With r²SCAN+rVV10, we obtain for 1T-SiTe2 (P-3m1) a mean density of states in a window of roughly ±0.4 eV centred on EF of 0.391 states/eV per atom. With GGA-PBEsol, we obtain for the (100) surface of LaPtGa3 (I4mm) (thickness t = 6.5 Å) an electron work function of 4.06 eV. Calculations on a neutral Cu monovacancy (site 1 of 3) in Ti5Cu3Al2 (P3m1) (40-atom supercell, referenced to the pure elements) with r2SCAN meta-GGA yield an energy of formation of 1.31 eV. With GGA-PBEsol, we obtain for Mn2TiSe4 (P-1) a mean density of states in a window of roughly ±0.4 eV centred on EF of 0.680 states/eV per atom, a spin polarization P close to the Fermi level of -2.79 % and a largest atomic spin magnetic moment of 3.197 μB. With r2SCAN meta-GGA, we obtain for Ag3Zn4Al2 (C2/m) a lattice parameter along the a axis of 12.15 Å, a cell length b of 3.863 Å and a c-axis lattice parameter of 6.421 Å. With optB88-vdW, we obtain for a Sr dopant on a Mg site in magnesium tetraboride (Pnma) (1-in-8 replacement) (remark: doubtful: it includes the strain energy of another functional's geometry) a substitution energy E_sub of 0.14 eV. With DFT-LDA, we obtain for a Zr dopant on a Sc site (11-fold site) in Sc4TeSe (P2_1/m) (1-in-16 replacement) a mean density of states in a window of roughly ±0.4 eV centred on EF of 0.974 states/eV per atom. With r2SCAN meta-GGA, we obtain for Cs2Mn3Te4 (Ibam) (remark: not the ground state) a calculated largest energy gap near the Fermi level of 1.156 eV and a calculated energy gap between occupied and unoccupied states of 1.156 eV. Calculations on the (110) surface of SrHfPd2 (P4/mmm) (thickness t = 7.2 Å) with BLYP (remark: doubtful: it includes the strain energy of another functional's geometry) yield a surface energy σ of 0.47 J/m^2. Calculations on Fe2Sc4SiGe3 (Cm) with GGA-PBEsol yield a net magnetization of 0.04 Bohr magnetons per atom. With r²SCAN+D3(BJ), we obtain for neutral Te on the Se site (site 3 of 3) in a sheet of Pt2Se3Te (supercell size: 24 atoms) a thickness between the outermost atoms of 8.643 Å, an average nearest-neighbor outward relaxation at the defect site of 0.021 Å and a largest displacement magnitude among host-lattice atoms of 0.092 Å. With GGA-PBEsol, we obtain for CaScBi2 (R-3m) a lowest zone-center optical phonon frequency (negative if imaginary) of 74.81 cm^-1. Calculations on K2HF (R-3m) with GGA-PBEsol yield a lowest zone-center optical phonon frequency (negative if imaginary) of 96.84 cm^-1. With r2SCAN meta-GGA, we obtain for a neutral Ti vacancy in TiNbAlN (P-6m2) (32-atom cell) an average nearest-neighbor outward relaxation at the defect site of 0.042 Å and a largest displacement magnitude among host-lattice atoms of 0.068 Å. Calculations on an In dopant on a Bi site in rhombohedral double perovskite Ba2BiTaO6 (1-in-4 replacement) with r²SCAN+D3(BJ)-ATM yield a substitution energy E_sub of -1.77 eV. Calculations on Co2Ni3Cu2 (Cm) with HSE06 hybrid DFT yield a net magnetization of 0.95 Bohr magnetons per atom. With r2SCAN meta-GGA, we obtain for a Sn dopant on a Ga site in In2GaAlAs4 (I-42m) (1-in-5 replacement) a lattice parameter along the a axis of 5.920 Å, a c-axis lattice parameter of 11.88 Å, an average of the 4 shortest interatomic distances from the doping site of 2.677 Å and a per-atom volume change ΔV/V0 of 2.115 %. With GGA-PBEsol, we obtain for a neutral native S interstitial in HfGaS (P4/nmm) (supercell size: 48 atoms) a mean density of states in a window of roughly ±0.4 eV centred on EF of 0.269 states/eV per atom. Calculations on a neutral Cu interstitial defect in NbVI6 (P-31m) (24-atom supercell, referenced to the pure elements) with MACE-MPA-0+D3(BJ) (machine-learned potential) yield an energy of formation of 1.05 eV. Calculations on an As dopant on an O site (next to 2 Ca and 4 Sr) in Sr3CaO4 (Pm-3m) (1-in-16 replacement) with r2SCAN meta-GGA yield a calculated largest energy gap near the Fermi level of 2.113 eV and a calculated energy gap between occupied and unoccupied states of 0.276 eV. With GGA-PBEsol, we obtain for CuSnBi (F-43m) an atomic volume of 23.7 Å^3/atom. Calculations on Hf6CoP2 (P31m) with GGA-PBEsol yield a mean density of states in a window of roughly ±0.4 eV centred on EF of 0.708 states/eV per atom. With optB86b-vdW, we obtain for a Ti dopant on a Zr site (next to 2 Ni and 10 Si) in Zr2NiSi3 (Fmmm) (1-in-8 replacement) a mean density of states in a window of roughly ±0.4 eV centred on EF of 0.314 states/eV per atom. With GGA-PBEsol, we obtain for CaPdBi (F-43m) an atomic volume of 25.0 Å^3/atom. With r2SCAN meta-GGA, we obtain for Hf5TiNi4Zn2 (I4/mmm) a density of 11.32 g cm⁻³, a ⟨dNN⟩ of 2.717 Å, a lattice parameter along the a axis of 4.457 Å, a c-axis lattice parameter of 19.28 Å, a mean interatomic distance between titanium and its 14 nearest neighbouring atoms of 2.862 Å and a mean interatomic distance between hafnium and its 14 nearest neighbouring atoms of 2.944 Å. With GGA-PBEsol, we obtain for a neutral Mg vacancy in D019 Mg3Y (P63/mmc) (24-atom cell) a mean density of states in a window of roughly ±0.4 eV centred on EF of 0.815 states/eV per atom. With SevenNet-0 (machine-learned potential), we obtain for neutral Hf on the vanadium site (site 2 of 2) in HfV3C4 (R-3m) (32-atom supercell, referenced to the pure elements) an energy of formation of -0.41 eV. With r2SCAN meta-GGA, we obtain for the (101) surface of U2N2Te (I4/mmm) (thickness t = 7.3 Å) a net magnetization of 0.80 Bohr magnetons per atom. With HSE06 hybrid DFT, we obtain for Ir2Rh3Pt2 (C2/m) a calculated VBM–CBM gap of 0.00 eV. With GGA-PBEsol, we obtain for a Cr dopant on a W site (site 1 of 2) in TiW4Si10 (I4/mmm) (x_Cr = 12.5%) a mean density of states in a window of roughly ±0.4 eV centred on EF of 0.217 states/eV per atom. Calculations on MgCd2ZnS4 (R3m) with GAM yield an effective mass of electrons of 0.21 m_0. With GGA-PBEsol, we obtain for the (11-20) surface of HfTi3C2As2 (P3m1) (8.0 Å film) a surface energy σ of 2.21 J/m^2.